## Cu (111), bare, dicarbonyl(cyclopentadienyl)cobalt adsorbed, surface cell area 0.88 nm²
transition-state theory on rev-vdW-DF2//r²SCAN+rVV10 results
remark: this method missed its lab check on desorption; a structure isn't fully relaxed
Arrhenius activation energy of molecular desorption (250 °C): 0.84 eV
log10 of the rate constant of molecular desorption in s⁻¹ (150 °C): 7.6
log10 of the rate constant of molecular desorption in s⁻¹ (250 °C): 9.6
log10 of the rate constant of molecular desorption in s⁻¹ (350 °C): 10.9
log10 of the rate constant of molecular desorption in s⁻¹ (450 °C): 11.8

## TiN(100) (clean surface), bis(ethylcyclopentadienyl)ruthenium adsorbed on a full inhibitor layer of octylphosphonic acid (bound by OctPO3H2 → PC8H18O3* + ½ H2; 5.0 per nm²), surface cell area 1.78 nm²
r²SCAN+rVV10 results
remark: its electronic state is in doubt
shortest distance from the molecule's Ru to an inhibitor's H: 3.18 Å
height of the precursor's Ru above the undisturbed layer's top heavy atom: 2.6 Å
net Bader charge of the adsorbed molecule: 0.02 e

## amorphous HfO₂ with 6.7 OH/nm² after Mo(cht)(CO)₃ → Mo(cht)(CO)₂* + CO, reaction Mo(cht)(CO)2* + H2 → MoH(cht)(CO)2* + H* (with that H on an atom that held the fragment, with further changes of bonds), in-plane cell area 1.19 nm², pressure of the gas 10 Pa
transition-state theory on HSE06-D3(BJ)//r²SCAN+rVV10 results
remark: not checked against measurements; one patch of a glass that a learned potential made; other bonds change too; the precursor's own reaction is doubtful; the reference surface relaxed to a lower form; the saddle may be that of another motion; the surface rearranged as it relaxed; with estimated vibrations
log10 of the rate constant of the reaction from the adsorbed state in s⁻¹ (250 °C): 2.5

## Ru (0001), bare, reaction [C5H7O2]* + Ru(tmm)(CO)3 → [C5H7O2]Ru(tmm)(CO)2* + CO (Ru(tmm)(CO)3 = tricarbonyl(trimethylenemethane)ruthenium) at a full inhibitor layer of acetylacetone (enol) (bound by Hacac → C5H7O2* + ½ H2; 2.5 per nm²), less one molecule per cell,, in-plane cell area 1.57 nm², pressure of the gas 10 Pa
transition-state theory on rev-vdW-DF2//r²SCAN+rVV10 results
remark: not checked against measurements; a higher saddle may lie on the way; from a constrained structure, not a true saddle; the top may be a constrained point on the way into the layer; with estimated vibrations
log10 of the rate constant of the reaction from the adsorbed state in s⁻¹ (250 °C): 7.6

## amorphous SiO2 with 4.1 OH per nm², reaction O-H* + Ru(EtCp)(NC4H4) → O-Ru(EtCp)* + pyrrole (Ru(EtCp)(NC4H4) = (ethylcyclopentadienyl)(pyrrolyl)ruthenium) at a full inhibitor layer of (dimethylamino)trimethylsilane (bound by SiMe3(NMe2) + H* → SiC3H9* + C2H7N; 2.8 per nm²), 1.45 nm² cell
ωB97M-V//r²SCAN+rVV10 results
remark: not checked against measurements; one patch of a glass that a learned potential made; the slab has a lower form
transition-state energy (relative to the separated reactants): -0.01 eV
activation barrier (from the adsorbed state): 0.74 eV
shift of the transition-state energy by the inhibitor (inhibited less uninhibited surface, each at its best site): 0.32 eV
reaction energy (from the separated reactants to the separated products): 0.94 eV

## W (110), bare, reaction Si2Cl6 → Si(SiCl3)Cl2* + Cl* at a full inhibitor layer of aniline (bound by aniline → C6H6N* + ½ H2; 2.7 per nm²), less one molecule per cell,, in-plane cell area 1.48 nm², pressure of the gas 10 Pa
transition-state theory on rev-vdW-DF2//r²SCAN+rVV10 results
remark: not checked against measurements; other bonds change too; with estimated vibrations
log10 of the net rate per site in s⁻¹, ignoring competing reactions (250 °C): 4.1
log10 of the net rate per site in s⁻¹, ignoring competing reactions (400 °C): 4.1
log10 of the net rate per site in s⁻¹, ignoring competing reactions (550 °C): 3.5

## a-MoO₃ surface (4.1 OH nm⁻²) representing the native oxide of molybdenum, reaction Ru(tmm)(CO)3 → Ru(tmm)(CO)2* + CO (Ru(tmm)(CO)3 = tricarbonyl(trimethylenemethane)ruthenium) at a full inhibitor layer of butanethiol (bound by BuSH + OH* → C4H9S* + H2O; 4.1 per nm²), surface cell area 1.46 nm²
r²SCAN+rVV10 results
remark: an unconfirmed saddle; one patch of a glass that a learned potential made
reacting Ru-O distance at the transition state: 2.70 Å
reacting Ru-C distance at the transition state: 2.91 Å

## disordered RuO2 layer on Ru(0001), with 3.8 OH per nm² (a model of ruthenium's native oxide), reaction O-H* + Ru(EtCp)2 → O-Ru(EtCp)* + EtCpH (Ru(EtCp)2 = bis(ethylcyclopentadienyl)ruthenium) at a full inhibitor layer of bis(dimethylamino)dimethylsilane (bound by SiMe2(NMe2)2 + H* → SiC4H12N* + C2H7N; 1.9 per nm²), less one molecule per cell,, 1.57 nm² cell
optB88-vdW//r²SCAN+rVV10 results
remark: not checked against measurements; its electronic state is in doubt; one patch of a glass that a learned potential made
transition-state energy (relative to the separated reactants): 0.38 eV
activation barrier (from the adsorbed state): 1.57 eV
shift of the transition-state energy by the inhibitor (inhibited less uninhibited surface, each at its best site): 0.29 eV
reaction energy (from the separated reactants to the adsorbed products): 0.02 eV
reaction energy (from the separated reactants to the separated products): 0.24 eV

## wurtzite CoO(0001) with 5.7 bridging OH per nm² (a model of cobalt's native oxide), carrying the product of Ru(tmm)(CO)3 → C7H5O3Ru* + H* (by C-H scission, and then H2O leaves to the gas, taking the surface's OH with it), reaction Ru(CO)3(C4H5)* + H2 → Ru(CO)2(C4H5)(H2)* + CO, in-plane cell area 1.40 nm², pressure of the gas 10 Pa
transition-state theory on HSE06-D3(BJ)//r²SCAN+rVV10 results
remark: not checked against measurements; a lower path may exist; the precursor's own reaction is doubtful
Arrhenius activation energy of the reaction from the adsorbed state (250 °C): 2.63 eV
log10 of the rate constant of the reaction from the adsorbed state in s⁻¹ (250 °C): -14.2
log10 of the reverse rate constant in s⁻¹ (250 °C): 8.9
log10 of the reaction probability per collision (250 °C): -26.6

## bare Mo(110), reaction InCp → In* + C5H5* (InCp = (cyclopentadienyl)indium) at a full inhibitor layer of (dimethylamino)trimethylsilane (bound by SiMe3(NMe2) → SiC5H14N* + ½ H2; 2.0 per nm²), 1.54 nm² cell
rev-vdW-DF2//r²SCAN+rVV10 results
remark: not checked against measurements; a higher saddle may lie on the way; from a constrained structure, not a true saddle; the inhibitors move aside, over an unknown barrier; the top may be a constrained point on the way into the layer
transition-state energy (relative to the separated reactants): 0.23 eV
shift of the transition-state energy by the inhibitor (inhibited less uninhibited surface, each at its best site): 2.53 eV

## Pt (111), bare, reaction C6H15O3Si* → C6H14O3Si + H* at a full inhibitor layer of trimethoxy(propyl)silane (bound by Si(nPr)(OMe)3 → SiC6H15O3* + ½ H2; 1.8 per nm²), surface cell area 1.67 nm²
RPBE//r²SCAN+rVV10 results
remark: r2SCAN+rVV10 missed its lab check on layers' densities and losses
activation barrier: 0.79 eV
reaction energy (to the adsorbed products): 0.38 eV
reaction energy (to the separated products): -0.61 eV
desorption energy of the gaseous product: -0.99 eV

## bare amorphous Al2O3, tricarbonyl(trimethylenemethane)ruthenium adsorbed on a full inhibitor layer of aniline (bound by aniline → C6H6N* + H*; 2.7 per nm²), less one molecule per cell,, 1.11 nm² cell, gas at 10 Pa
transition-state theory on ωB97M-V//r²SCAN+rVV10 results
remark: not checked against measurements; one patch of a glass that a learned potential made; with estimated vibrations
log10 of the equilibrium fractional coverage by the intact molecule, ignoring reactions (250 °C): -4.7